## dissociation of Al(CH<sub>3</sub>CH(CH<sub>2</sub>)CH<sub>3</sub>)(CH<sub>3</sub>)* into Al(CH<sub>3</sub>)* and CH<sub>3</sub>CH(CH<sub>2</sub>)CH<sub>3</sub>* on Al-terminated Al<sub>3</sub>Ti(110)
rev-vdW-DF2 results
remark: this method puts whole depositions too far uphill
reaction energy E<sub>rxn</sub>, non-interacting separate adsorbates: 0.01 eV

## InGaZnO<sub>4</sub> in the amorphous phase, In atom (with a share of the trapped electrons; neighbours O at 2.07, 2.18 and 2.38 Å; nearest metal Ga at 2.81 Å; 4.03 Å from the defect) at an O vacancy holding one H (charge -1; as H on metal; the missing O was bonded to 3 In and 1 Zn; nearest metals In at 2.1 Å, Zn at 2.3 Å, In at 2.5 Å, In at 2.8 Å and Ga at 3.0 Å)
r2SCAN results
remark: not checked against measurements; a learned potential made the glass; it may ionize in a larger cell; metals trap two of the electrons, and in HSE06 such forms are almost never as stable as charge +1; includes a lasting rearrangement of the glass; without the cell's charged background, about 0.2 eV higher per unit of positive charge; with the core hole its sign may differ
initial-state chemical shift of the In 1s binding energy from its mean in the defect-free film: 0.16 eV
initial-state In 1s core-level binding energy shift relative to the same atom in the defect-free structure: 0.27 eV

## gas-phase dissociative ionization e⁻ + PH(NHMe)2 → PH(NHMe)⁺ + NHMe + 2 e⁻
r2SCAN-D4//ωB97X-D3(BJ) results
remark: not checked against measurements
thermochemical threshold at 0 K: 9.94 eV

## fluorine-passivated wurtzite ZnO(10-10) with 11.9 fluorine atoms per nm², reaction Zn* + 2 F* + 2 Hacac(g) → Zn vacancy + Zn(acac)2(g) + 2 HF(g) at a top Zn atom (originally bonded to 4 F and 1 O), 1.34 nm² cell
HSE06-D3(BJ)//r2SCAN+rVV10 results
remark: r2SCAN+rVV10 missed its lab check on which materials etch; the surface is metastable, as it has a lower form
overall reaction energy per atom removed: 1.49 eV